HSE06 run on (1 0 0) Ti₃Ag surface in P4/nmm, t_film = 7.2 Å finished: calculated band gap = 0.00 eV
HSE12s run on Ag2GeS2Se in Cmc21, (110) surface, 18.0 Å film finished: calculated band gap = 1.96 eV
LDA run on Mg8In3 in C2/m, (110) surface, 8.1 Å film finished: calculated band gap = 0.00 eV
HSEsol+SOC run on (1 1 0) CaAuInGa surface in C2/m, t_film = 8.2 Å finished: calculated band gap = 0.00 eV
r²SCAN+SOC run on (0 0 1) YPdGa surface in Pnma, t_film = 15.0 Å finished: calculated band gap = 0.00 eV
optB86b-vdW run on Mo₃Se₂S₂Te₂ in Cm finished: calculated band gap = 0.69 eV
PBEsol+DMFT run on Ni2Sn3, (0001) film, about 12 Å thick, with Al for the outermost Sn finished: calculated band gap = 0.00 eV
r²SCAN+SOC run on (112̄0) Zr₂Se surface in P6₃/mmc, t_film = 3.5 Å finished: calculated band gap = 0.00 eV
PBEsol run on Mn₄FeNi₅ in P4/mmm finished: calculated band gap = 0.00 eV
HISS run on (101̄0) La₂PdAl₆ surface in P3̄m1, t_film = 10.5 Å finished: calculated band gap = 0.00 eV
HSE03 run on (1 0 0) Ba₂ScO₄ surface in I4/mmm, t_film = 6.2 Å finished: calculated band gap = 0.00 eV
PBEsol run on (1 0 0) Ca₂RhF₈ surface in C2/m, t_film = 9.0 Å finished: calculated band gap = 0.00 eV
DD-r²SCANH run on Tl2TaSBr5 in I4mm finished: calculated band gap = 3.15 eV
SOGGA run on Cu2InSn in Pmmn, (001) surface, 21.3 Å film finished: calculated band gap = 0.00 eV
r2SCAN run on Zr2PtNi in Pmn21 finished: calculated band gap = 0.00 eV
HSE06 run on NaLiMnI₄ in I4̄ finished: calculated band gap = 4.48 eV
LDA run on BaPdIn in P213 finished: calculated band gap = 0.00 eV
HSE12s run on Mg₃YCu₃, (0001)-oriented slab, approximately 9 Å thick, indexed in the ordered unit cell, with Li on the outermost Mg sites finished: calculated band gap = 0.00 eV
HSEsol run on HfSe3 in P21/m finished: calculated band gap = 0.68 eV; vs lab value: optical gap = 1.02 eV (ZrSe3 type, diffuse reflectance spectroscopy)
HSE06 run on (112̄0) V₄ZnAlC₂ surface in P6̄m2, t_film = 5.8 Å finished: calculated band gap = 0.00 eV
HSE06 run on (0 0 1) Rh₂AsSb surface in P2₁/c, t_film = 5.8 Å finished: calculated band gap = 0.00 eV
HSE06 run on CaNbIr2Zn in F222 finished: calculated band gap = 0.00 eV
HSE06 run on Sc2NiAs, (010) film, about 9 Å thick (on the ordered crystal's own axes), with Au for the outermost Ni finished: calculated band gap = 0.00 eV
SG4 run on (101̄1) La₂Pd₆In surface in P3̄m1, t_film = 15.5 Å finished: calculated band gap = 0.00 eV